Computed values

| Compound | Space group | Method | E_f [eV/atom] |
|---|---|---|---|
| rhombohedral Li4Ta7PoO22 | R-3 | r2SCAN meta-GGA | -2.7 |
| orthorhombic calcium rhodium phosphide (CaRh2P) | Cmcm | r2SCAN meta-GGA | -1.0 |
| rhombohedral Pr7SBr12 | R-3 | r2SCAN+rVV10 | -2.0 |
| monoclinic BaMg2Si2O7 | C2/c | r2SCAN meta-GGA | -3.1 |